First-principles data

According to our DFT code (PBEsol), Si: silicon with 3 B added and 2 Si removed, in charge state −1, structure c62508 has an energy from the start of -0.24 eV.
According to DFT (r2SCAN), CaNdNi2 (R3m) (remark: 4f moments left out; the magnetic order is undecided) has a magnetic moment of 0.0 μB/atom.
According to r2SCAN+rVV10, MgSeO3 (R-3) has a computed least direct gap of 4.93 eV.
At the DFT (r2SCAN) level, parkerite-type Pd3Bi2Se2 shows a volume of 22 Å³/atom.
According to VASP (PBE, half hole), the silicon dimer terminated by H3CO– (left) and –Br (right) at a strain of +1% has a Si 2p shift of the left atom of 0.77 eV.
At the r2SCAN (on a learned potential's structures, which DFT didn't relax again where its forces were small, with any size correction from that potential's own relaxations) level, cubic calcium indium oxide (CaIn2O4) (Fd-3m) (ion: Ca, by: vacancy, directions: 3) shows a migration barrier for Ca by vacancies in all three directions of 0.52 eV.
According to r2SCAN+rVV10, orthorhombic K2ZnO2 (Ibam) has a computed least direct gap of 2.69 eV.
At the VASP (PBEsol with hybrid band edges) level, MoS2 (dopant: P, doping density: 10^18/cm³, growth: 635 °C at anion share 0.65) (remark: in holes, at the solubility limit) shows a log10 of the doping limit per cm³ of 15.82.
According to DFT (r2SCAN), ErScIr2 (Fm-3m) has a density of 13.84 g/cm³, an energy above competing phases of 38 meV/atom and a states at Fermi level of 0.31 per eV per atom.
According to DFT (r2SCAN), hexagonal Cs2Pt3CdTl4 (P6_3/mmc) has a formation energy of -0.3 eV/atom.
At the r2SCAN+rVV10 level, orthorhombic diyttrium tritelluride (Y2Te3) (Fddd) shows a magnetic moment of 0.0 μB/atom.
At the DFT (r2SCAN) level, tetragonal LuRh2B2C (I4/mmm) shows a magnetic moment of 0.0 μB/atom.